crystal; space group; case; method; remark; result
Zn3BeN2O; P4/mmm, no. 123; -; MS1; doubtful: the cell isn't fully relaxed; DOS within ~0.2 eV of EF 0.060 states/eV per atom
MoV2S6; R-3; +2.4% uniaxial strain along [11-20], other dimensions held; rVV10; -; "DOS within ~0.2 eV of EF 0.691 states/eV per atom; total energy per atom referenced to zero strain 5.084 meV/atom; uniaxial tensile stress (negative in compression) 3.566 GPa"
LaPd2SbAs; Cmcm, no. 63; -; rev-vdW-DF2; -; DOS within ~0.2 eV of EF 0.327 states/eV per atom
Nb2Mo4RuPt; Pmmm; -; HSE06; -; DOS within ~0.2 eV of EF 0.847 states/eV per atom
NiAs-type NbS; P63/mmc, no. 194; +2% uniaxial strain along [1-100], other dimensions held; PBEsol; -; "DOS within ~0.2 eV of EF 0.660 states/eV per atom; mean magnitude of the group velocity on the Fermi surface 5.163 10⁵ m/s; total energy per atom referenced to zero strain 4.681 meV/atom; uniaxial tensile stress (negative in compression) 5.039 GPa"
Rb2AgAuTe2; P-6m2, no. 187; on the lattice of K2AgAuTe2; PBEsol; -; DOS within ~0.2 eV of EF 0.028 states/eV per atom
RhIr2Mg3; P4/mmm, no. 123; on the lattice of RhNi2Mg3; r2SCAN; -; DOS within ~0.2 eV of EF 0.647 states/eV per atom
Li5In4; P-3m1; -; PBEsol; -; DOS within ~0.2 eV of EF 0.165 states/eV per atom
HfTi2N; Cmmm, no. 65; -; r2SCAN; -; "DOS within ~0.2 eV of EF 0.418 states/eV per atom; mean magnitude of the group velocity on the Fermi surface 3.779 10⁵ m/s"
FeCuN; P4/nmm; at 4 GPa; r2SCAN; -; "DOS within ~0.2 eV of EF 0.468 states/eV per atom; electron spin polarization in an energy window around EF -6.52 %; maximum spin magnetic moment on a single atom 3.127 μB"
AlPtS2; R-3m, no. 166; -; HISS; -; "DOS within ~0.2 eV of EF 0.212 states/eV per atom; mean magnitude of the group velocity on the Fermi surface 6.161 10⁵ m/s"
Sc2PdAu; Fm-3m, no. 225; -; TM; -; "DOS within ~0.2 eV of EF 0.759 states/eV per atom; mean magnitude of the group velocity on the Fermi surface 5.358 10⁵ m/s"
IrRhCu2; P4mm, no. 99; -; LDA; -; "DOS within ~0.2 eV of EF 0.834 states/eV per atom; mean magnitude of the group velocity on the Fermi surface 3.187 10⁵ m/s"
Ta2Se3; P21/m, no. 11; -1.2% biaxial strain in the (100) plane; HSE06; -; "DOS within ~0.2 eV of EF 0.271 states/eV per atom; total energy per atom referenced to zero strain 2.925 meV/atom; mean in-plane stress σ∥ (positive = tensile) -2.222 GPa"
SrPtAs2; P2/m, no. 10; -; HISS; -; "DOS within ~0.2 eV of EF 0.070 states/eV per atom; arithmetic mean of the Voigt and Reuss shear moduli 33.44 GPa; Young's modulus (Voigt–Reuss–Hill average) 85.85 GPa; Hill-averaged Poisson ratio 0.284; vL (polycrystal) 3.811 km s⁻¹; isotropic aggregate VS 2.094 km s⁻¹"
A15 V3Si; Pm-3n; +0.8% uniaxial strain along [111]; PBEsol; -; "DOS within ~0.2 eV of EF 1.530 states/eV per atom; total energy per atom referenced to zero strain 0.219 meV/atom; uniaxial tensile stress (negative in compression) 1.174 GPa"
AuAl; Pnma, no. 62; -; vdW-DF-C09; doubtful: it relaxed to a cell whose proportions differ from the given one's by over 8%; DOS within ~0.2 eV of EF 0.244 states/eV per atom
ZrTiMoLi; F-43m, no. 216; -; rev-vdW-DF2; -; "DOS within ~0.2 eV of EF 0.731 states/eV per atom; mean magnitude of the group velocity on the Fermi surface 3.832 10⁵ m/s"
HfCuNiAl; F-43m, no. 216; -; HSE06; -; "DOS within ~0.2 eV of EF 0.277 states/eV per atom; mean magnitude of the group velocity on the Fermi surface 5.629 10⁵ m/s"
V2Zn5In; C222, no. 21; -; PBEsol; -; "DOS within ~0.2 eV of EF 0.602 states/eV per atom; electron spin polarization in an energy window around EF -36.81 %; maximum spin magnetic moment on a single atom 1.976 μB"
Al3Y; Pm-3m, no. 221; on the lattice of Mg3Y; TM; -; DOS within ~0.2 eV of EF 0.553 states/eV per atom
Zr3Ta2AlC2; P3m1, no. 156; -; r2SCAN; -; DOS within ~0.2 eV of EF 0.609 states/eV per atom
BaAu2InS4; I222, no. 23; -; WC; -; DOS within ~0.2 eV of EF 0.337 states/eV per atom
CaIrGaZn; R3m; -; LDA (VWN); -; "DOS within ~0.2 eV of EF 0.551 states/eV per atom; mean magnitude of the group velocity on the Fermi surface 4.669 10⁵ m/s"
CaLaCdCu; F-43m, no. 216; -; vdW-DF-C09; -; "DOS within ~0.2 eV of EF 0.717 states/eV per atom; mean magnitude of the group velocity on the Fermi surface 3.942 10⁵ m/s"
ScNiMg; P-62m; -; PBEsol; -; "DOS within ~0.2 eV of EF 0.889 states/eV per atom; arithmetic mean of the Voigt and Reuss shear moduli 16.03 GPa; Young's modulus (Voigt–Reuss–Hill average) 45.21 GPa; elastic stiffness coefficient c11 98.47 GPa; elastic stiffness coefficient c12 82.01 GPa; elastic stiffness coefficient c13 74.26 GPa"
Ca2MgGa3; R-3m, no. 166; -; AM05; -; DOS within ~0.2 eV of EF 0.463 states/eV per atom
VSi; P213, no. 198; -; HSE06; -; DOS within ~0.2 eV of EF 0.319 states/eV per atom
Mo3Cr; Immm; +2% biaxial strain in the (001) plane, other dimensions held; rMS-RPBEl; -; "DOS within ~0.2 eV of EF 0.654 states/eV per atom; mean magnitude of the group velocity on the Fermi surface 6.047 10⁵ m/s"
CrB-type YSi; -; -; PBEsol; -; "DOS within ~0.2 eV of EF 0.532 states/eV per atom; mean magnitude of the group velocity on the Fermi surface 4.327 10⁵ m/s; arithmetic mean of the Voigt and Reuss shear moduli 68.10 GPa; Young's modulus (Voigt–Reuss–Hill average) 165.1 GPa; Hill-averaged Poisson ratio 0.212; vL (polycrystal) 6.359 km s⁻¹"
Mo2TiSi3; Amm2; +1.5% uniaxial strain along [010], other dimensions held; MS-PBEl; -; "DOS within ~0.2 eV of EF 0.149 states/eV per atom; total energy per atom referenced to zero strain 3.344 meV/atom; uniaxial tensile stress (negative in compression) 5.299 GPa"
MgWRh2; P4/mmm; +1.5% biaxial strain in the (100) plane; HSE06; -; "DOS within ~0.2 eV of EF 0.474 states/eV per atom; mean magnitude of the group velocity on the Fermi surface 6.630 10⁵ m/s; mean in-plane stress σ∥ (positive = tensile) 5.572 GPa"